Relaxed structures from a DFT study of the etch step *GaCl2 + Cl2(g) → *GaCl2-Cl + Cl (on 1 As), where Cl is shared with Ga (Cl2 splitting its Cl-Cl bond; once the site has reacted with 2 Cl2) on bare GaAs(110)

They can include metastable forms, forms that only their symmetry keeps from distorting, and reference structures, such as a clean host or a free molecule. Many lattices were held, and may come from another functional. Learned potentials proposed many of the starting structures, and made any amorphous part.

A slab (30 As, 6 Cl and 30 Ga atoms), relaxed in r2SCAN+rVV10 with the first 24 atoms held:
66
Lattice="11.9803 0 0 0 11.2952 0 0 0 25" pbc="T T F"
As 1.997 1.584 6
As 5.99 1.583 6.001
As 9.984 1.584 6
As 1.997 7.231 6
As 5.99 7.231 6
As 9.984 7.231 6
Ga 0 0.397 6.671
Ga 3.993 0.396 6.671
Ga 7.987 0.396 6.671
Ga 0 6.044 6.671
Ga 3.993 6.044 6.671
Ga 7.987 6.044 6.671
Ga 1.996 2.787 8.159
Ga 5.99 2.787 8.159
Ga 9.984 2.787 8.159
As 0 4.211 8.239
As 3.993 4.21 8.239
As 7.987 4.21 8.239
Ga 1.997 8.434 8.158
Ga 5.99 8.434 8.159
Ga 9.984 8.434 8.158
As 0 9.858 8.238
As 3.993 9.858 8.238
As 7.987 9.858 8.238
As 2.025 1.346 10.178
As 5.959 1.356 10.177
As 9.986 1.409 10.238
Ga 0.022 5.685 10.203
Ga 4.003 5.705 10.218
Ga 7.948 5.691 10.198
As 9.974 7.074 10.206
As 2.003 7.135 10.276
As 5.98 7.156 10.277
Ga 3.998 11.15 10.326
Ga 7.99 11.265 10.266
Ga 11.965 11.25 10.287
Ga 2.106 2.873 12.054
As 0.02 4.162 12.122
As 8.003 4.163 12.091
Ga 6.006 2.743 12.168
As 4.069 4.272 12.217
Ga 9.954 8.453 12.232
Ga 9.996 2.727 12.325
As 11.975 9.845 12.317
As 7.943 9.875 12.321
Ga 2.099 8.523 12.374
Ga 5.841 8.538 12.385
As 3.963 10.125 12.515
Ga 0.272 5.799 13.85
Ga 8.037 0.469 13.858
Ga 7.623 5.686 13.89
Ga 3.973 6.053 13.876
Ga 11.821 0.232 14.081
As 9.926 6.745 14.097
As 1.925 1.578 14.181
As 5.921 1.586 14.353
As 5.95 7.253 14.54
As 9.964 1.687 14.56
As 2.005 7.259 14.552
Cl 1.182 3.326 15.417
Cl 6.808 3.454 15.411
Cl 9.901 8.163 15.778
Cl 4.079 9.945 16.062
Cl 0.531 10.488 16.148
Ga 2.633 0.235 16.172
Cl 2.826 1.438 17.922

A slab (30 As, 6 Cl and 30 Ga atoms), relaxed in r2SCAN+rVV10 with the first 24 atoms held:
66
Lattice="11.9803 0 0 0 11.2952 0 0 0 25" pbc="T T F"
As 1.997 1.584 6
As 5.99 1.583 6.001
As 9.984 1.584 6
As 1.997 7.231 6
As 5.99 7.231 6
As 9.984 7.231 6
Ga 0 0.397 6.671
Ga 3.993 0.396 6.671
Ga 7.987 0.396 6.671
Ga 0 6.044 6.671
Ga 3.993 6.044 6.671
Ga 7.987 6.044 6.671
Ga 1.996 2.787 8.159
Ga 5.99 2.787 8.159
Ga 9.984 2.787 8.159
As 0 4.211 8.239
As 3.993 4.21 8.239
As 7.987 4.21 8.239
Ga 1.997 8.434 8.158
Ga 5.99 8.434 8.159
Ga 9.984 8.434 8.158
As 0 9.858 8.238
As 3.993 9.858 8.238
As 7.987 9.858 8.238
As 5.95 1.344 10.169
As 2.018 1.362 10.179
As 9.993 1.404 10.234
Ga 0.03 5.673 10.213
Ga 3.99 5.705 10.215
Ga 7.953 5.686 10.2
As 9.986 7.066 10.204
As 2.001 7.14 10.28
As 5.979 7.146 10.278
Ga 3.976 11.152 10.322
Ga 11.976 11.247 10.294
Ga 7.996 11.27 10.265
Ga 2.063 2.821 12.116
Ga 5.948 2.812 12.088
As 7.997 4.139 12.089
As 0.01 4.171 12.147
As 4.004 4.277 12.218
Ga 10.012 8.455 12.223
Ga 10.005 2.708 12.324
As 7.964 9.834 12.296
As 0.018 9.882 12.339
Ga 2.09 8.528 12.385
Ga 5.837 8.526 12.387
As 3.972 10.12 12.508
Ga 7.655 5.746 13.81
Ga 8.21 0.342 13.881
Ga 0.294 5.811 13.875
Ga 3.978 6.053 13.884
As 9.936 6.756 14.085
As 1.963 1.543 14.212
As 6.069 1.561 14.231
Ga 11.883 0.092 14.298
As 5.964 7.246 14.546
As 10.042 1.684 14.563
As 2.024 7.28 14.576
Cl 6.811 3.326 15.419
Cl 1.25 3.284 15.454
Ga 3.977 0.916 15.564
Cl 9.728 8.115 15.783
Cl 4.184 10.12 16.061
Cl 0.289 10.355 16.173
Cl 4.043 2.186 17.295

A slab (30 As, 6 Cl and 30 Ga atoms), relaxed in r2SCAN+rVV10 with the first 24 atoms held:
66
Lattice="11.9803 0 0 0 11.2952 0 0 0 25" pbc="T T F"
As 1.997 1.584 6
As 5.99 1.583 6.001
As 9.984 1.584 6
As 1.997 7.231 6
As 5.99 7.231 6
As 9.984 7.231 6
Ga 0 0.397 6.671
Ga 3.993 0.396 6.671
Ga 7.987 0.396 6.671
Ga 0 6.044 6.671
Ga 3.993 6.044 6.671
Ga 7.987 6.044 6.671
Ga 1.996 2.787 8.159
Ga 5.99 2.787 8.159
Ga 9.984 2.787 8.159
As 0 4.211 8.239
As 3.993 4.21 8.239
As 7.987 4.21 8.239
Ga 1.997 8.434 8.158
Ga 5.99 8.434 8.159
Ga 9.984 8.434 8.158
As 0 9.858 8.238
As 3.993 9.858 8.238
As 7.987 9.858 8.238
As 5.996 1.348 10.154
As 2.026 1.351 10.198
As 9.961 1.393 10.216
Ga 4.014 5.718 10.194
Ga 7.968 5.668 10.228
Ga 11.968 5.701 10.194
As 1.997 7.131 10.283
As 5.995 7.142 10.261
As 9.969 7.11 10.256
Ga 4.021 11.174 10.323
Ga 7.999 11.224 10.264
Ga 11.955 11.267 10.278
Ga 2.051 2.885 12.081
As 11.933 4.126 12.054
As 4.092 4.191 12.12
Ga 6.037 2.696 12.165
As 7.971 4.204 12.179
Ga 9.916 2.72 12.279
Ga 5.863 8.53 12.346
Ga 2.113 8.679 12.275
As 7.978 9.831 12.308
As 11.958 9.913 12.337
Ga 10.009 8.392 12.391
As 4.028 10.152 12.523
Ga 7.922 0.442 13.812
Ga 11.834 5.703 13.824
Ga 4.282 5.874 13.801
Ga 7.973 5.955 13.835
As 2.029 6.855 14.016
Ga 11.715 0.32 14.089
As 5.734 1.419 14.249
As 1.748 1.759 14.288
As 9.812 1.717 14.524
As 10.008 7.1 14.548
As 6.05 7.265 14.519
Cl 6.422 3.233 15.449
Cl 0.881 3.517 15.435
Cl 1.96 7.541 16.083
Cl 0.337 10.602 16.188
Cl 3.962 10.353 16.284
Ga 2.363 0.474 16.359
Cl 2.3 1.689 18.105
